DFT results

1. clean TiN(100) surface, reaction HfCl4 → HfCl3* + Cl* at a full inhibitor layer of ethanol (bound by EtOH → C2H5O* + ½ H2; 6.7 per nm²), less one molecule per cell,, 10 Pa gas pressure, 1.78 nm² cell: transition-state theory on rev-vdW-DF2//r2SCAN+rVV10 (remark: not checked against measurements; from a constrained structure, not a true saddle; the rate leaves out the wait in a deeper state, so may be far too fast; the top may be a constrained point on the way into the layer; with estimated vibrations) Arrhenius activation energy of the reaction from the adsorbed state (250 °C) 0.31 eV, log10 of the reverse rate constant in s⁻¹ (250 °C) -8.4, log10 of the reaction probability per collision (250 °C) -4.1
2. noncrystalline SiO2 with a surface Si-CH3 concentration of 4.1 per nm², reaction Ru(PhEt)(Et-chd) → Ru(PhEt)* + Et-chd (Ru(PhEt)(Et-chd) = (1-ethyl-1,4-cyclohexadiene)(ethylbenzene)ruthenium), 10 Pa gas pressure, 1.45 nm² cell: transition-state theory on r2SCAN+rVV10 (remark: this method missed its lab check on sticking probabilities; a lower path may exist; an upper limit; from a constrained structure, not a true saddle; may include the release of crowding strain; one patch of a glass that a learned potential made; the slab may have a lower form; with estimated vibrations) Arrhenius activation energy of the reaction from the adsorbed state (250 °C) 2.96 eV, log10 of the prefactor of the reaction from the adsorbed state in s⁻¹ (250 °C) 10.5, log10 of the rate constant of the reaction from the adsorbed state in s⁻¹ (250 °C) -18.0, log10 of the reaction probability per collision (250 °C) -30.4
3. a-HfO2 with a surface OH coverage of 6.7 per nm², reaction [C7H5O2]* + HfCl4 → Cl* + [C7H5O2]HfCl3* at a full inhibitor layer of benzoic acid (bound by PhCOOH + OH* → C7H5O2* + H2O; 5.0 per nm²), 10 Pa gas pressure, 1.19 nm² cell: transition-state theory on optB88-vdW//r2SCAN+rVV10 (remark: not checked against measurements; from a constrained structure, not a true saddle; one patch of a glass that a learned potential made; with estimated vibrations) Arrhenius activation energy of the reaction from the adsorbed state (250 °C) 3.68 eV, log10 of the rate constant of the reaction from the adsorbed state in s⁻¹ (250 °C) -24.0, log10 of the reaction probability per collision (250 °C) -36.1
4. clean (010) surface of orthorhombic NiSi (Pnma, b < a and b < c), reaction [C4H9S]* + Ru(tmm)(CO)3 → [C4H9S]Ru(tmm)(CO)2* + CO (Ru(tmm)(CO)3 = tricarbonyl(trimethylenemethane)ruthenium) at a full inhibitor layer of butanethiol (bound by BuSH → C4H9S* + H*; 4.4 per nm²), 10 Pa gas pressure, 1.13 nm² cell: transition-state theory on optB88-vdW//r2SCAN+rVV10 (remark: not checked against measurements; a higher saddle may lie on the way; from a constrained structure, not a true saddle; the slab has a lower form; with estimated vibrations) Arrhenius activation energy of the reaction from the adsorbed state (250 °C) 2.77 eV, log10 of the rate constant of the reaction from the adsorbed state in s⁻¹ (250 °C) -15.7, log10 of the reverse rate constant in s⁻¹ (250 °C) 3.7, log10 of the reaction probability per collision (250 °C) -27.0
5. Si(100)-(2×1) surface with one NH2 and one H per dimer and all NH2 groups aligned on one side of the row, reaction Si-H* + Ru(EtCp)2 → Si-Ru(EtCp)* + EtCpH (Ru(EtCp)2 = bis(ethylcyclopentadienyl)ruthenium) at a full inhibitor layer of butanethiol (bound by BuSH + NH2* → C4H9S* + NH3; 3.4 per nm²), less one molecule per cell,, 10 Pa gas pressure, 1.18 nm² cell: transition-state theory on r2SCAN+rVV10 (remark: not checked against measurements; a spectator ligand has slipped on or left its metal; an unconfirmed saddle; crowded by its periodic images; with estimated vibrations) Arrhenius activation energy of the reaction from the adsorbed state (250 °C) 2.43 eV, log10 of the prefactor of the reaction from the adsorbed state in s⁻¹ (250 °C) 11.1, log10 of the rate constant of the reaction from the adsorbed state in s⁻¹ (250 °C) -12.3
6. bare Rh(111) slab, reaction Hf(NMe2)4 → C8H23HfN4* + H* (by C-H scission; Hf(NMe2)4 = tetrakis(dimethylamido)hafnium), 10 Pa gas pressure, 0.99 nm² cell: transition-state theory on optB88-vdW//r2SCAN+rVV10 (remark: r2SCAN+rVV10 missed its lab check on sticking probabilities; crowded by its periodic images; its electronic state is in doubt; r2SCAN+rVV10's magnetism here may be an artefact) Arrhenius activation energy of the reaction from the adsorbed state (250 °C) 0.42 eV, log10 of the rate constant of the reaction from the adsorbed state in s⁻¹ (250 °C) 8.9, log10 of the reverse rate constant in s⁻¹ (250 °C) 5.9, log10 of the reaction probability per collision (250 °C) 0.0
7. hydroxylated monoclinic ZrO2(-111), with 4.5 bridging OH per nm², carrying the product of O-H* + Ru(PhEt)(Et-chd) → O-Ru(PhEt)(Et-chd·H)*, reaction Ru(PhEt)(Et-chd·H)* + H2 → RuH(PhEt)* + Et-chd·H2, 10 Pa gas pressure, 1.33 nm² cell: transition-state theory on r2SCAN+rVV10 (remark: not checked against measurements; a lower path may exist; its electronic state is in doubt; the saddle may be that of another motion; with estimated vibrations) Arrhenius activation energy of the reaction from the adsorbed state (250 °C) 1.46 eV, log10 of the prefactor of the reaction from the adsorbed state in s⁻¹ (250 °C) 13.9, log10 of the rate constant of the reaction from the adsorbed state in s⁻¹ (250 °C) -0.1, log10 of the reverse rate constant in s⁻¹ (250 °C) -1.9, log10 of the reaction probability per collision (250 °C) -12.5
8. disordered RuO2 layer on Ru(0001), with 3.8 OH per nm² (a model of ruthenium's native oxide), reaction Ru(EtCp)2 → C14H17Ru* + H* (by C-H scission, and then H2O leaves to the gas; Ru(EtCp)2 = bis(ethylcyclopentadienyl)ruthenium) at a full inhibitor layer of pyridine (bound by pyridine → pyridine*; 1.9 per nm²), 1.57 nm² cell, gas at 10 Pa: transition-state theory on r2SCAN+rVV10 (remark: not checked against measurements; one patch of a glass that a learned potential made; the reference layer relaxed to a lower form; with estimated vibrations) Arrhenius activation energy of the reaction from the adsorbed state (250 °C) 0.94 eV, log10 of the prefactor of the reaction from the adsorbed state in s⁻¹ (250 °C) 13.5, log10 of the rate constant of the reaction from the adsorbed state in s⁻¹ (250 °C) 4.5, log10 of the reverse rate constant in s⁻¹ (250 °C) 9.4, Arrhenius activation energy of desorption of the gaseous product (250 °C) 0.79 eV, log10 of the prefactor of desorption of the gaseous product in s⁻¹ (250 °C) 13.3
9. bare W(110), reaction [C6H6N]* + Hf(MeCp)2Me2 → Me* + [C6H6N]Hf(MeCp)2Me* (Hf(MeCp)2Me2 = dimethylbis(methylcyclopentadienyl)hafnium) at a full inhibitor layer of aniline (bound by aniline → C6H6N* + ½ H2; 2.7 per nm²), 1.48 nm² cell, gas at 10 Pa: transition-state theory on r2SCAN+rVV10 (remark: not checked against measurements; with estimated vibrations) Arrhenius activation energy of the reaction from the adsorbed state (250 °C) 0.70 eV, log10 of the prefactor of the reaction from the adsorbed state in s⁻¹ (250 °C) 11.3, log10 of the rate constant of the reaction from the adsorbed state in s⁻¹ (250 °C) 4.6, log10 of the reverse rate constant in s⁻¹ (250 °C) 2.0, log10 of the forward rate per site in s⁻¹, ignoring the reverse reaction (250 °C) -2.3
10. bare CoSi2(111) with the surface stacking sequence Si/Co/Si, reaction HfCl4 → HfCl3* + Cl* at a full inhibitor layer of aniline (bound by aniline → C6H6N* + H*; 3.6 per nm²), 10 Pa gas pressure, 1.10 nm² cell: transition-state theory on r2SCAN+rVV10 (remark: not checked against measurements; from a constrained structure, not a true saddle; the top may be a constrained point on the way into the layer; with estimated vibrations) Arrhenius activation energy of the reaction from the adsorbed state (250 °C) 1.24 eV, log10 of the prefactor of the reaction from the adsorbed state in s⁻¹ (250 °C) 13.1, log10 of the rate constant of the reaction from the adsorbed state in s⁻¹ (250 °C) 1.2, log10 of the reverse rate constant in s⁻¹ (250 °C) 6.1, log10 of the forward rate per site in s⁻¹, ignoring the reverse reaction (250 °C) -6.0
11. bare Cu(111), reaction SiMe2Cl2 → SiC2H6Cl* + Cl* (SiMe2Cl2 = dichlorodimethylsilane), 0.88 nm² cell, gas at 10 Pa: transition-state theory on r2SCAN+rVV10 (remark: this method missed its lab check on sticking probabilities) Arrhenius activation energy of the reaction from the adsorbed state (250 °C) 0.88 eV, log10 of the prefactor of the reaction from the adsorbed state in s⁻¹ (250 °C) 12.4, log10 of the rate constant of the reaction from the adsorbed state in s⁻¹ (250 °C) 3.9, log10 of the reverse rate constant in s⁻¹ (250 °C) -2.1, log10 of the forward rate per site in s⁻¹, ignoring the reverse reaction (250 °C) -3.4
12. hydroxylated wurtzite ZnO(0001), with 5.6 bridging OH per nm², reaction O-H* + MoF6 → O-MoF5* + HF (with that O pulled off the surface in the product's settled form), 1.08 nm² cell, gas at 10 Pa: transition-state theory on HSE06-D3(BJ)//r2SCAN+rVV10 (remark: r2SCAN+rVV10 missed its lab check on sticking probabilities; includes a rearrangement of the surface; the polar slab has an unscreened field; the saddle may be that of another motion) Arrhenius activation energy of the reaction from the adsorbed state (250 °C) 1.00 eV, log10 of the rate constant of the reaction from the adsorbed state in s⁻¹ (250 °C) 6.1